According to PBEsol, InBiF6 [P-3, no. 147] has a heat of formation of -2.42 eV per atom.
At the HSE06 level, ordered ScAs0.125P0.375Sb0.5 [I4/mmm, no. 139] (remark: doubtful: it includes the strain energy of another functional's geometry) shows a heat of formation of -1.30 eV per atom.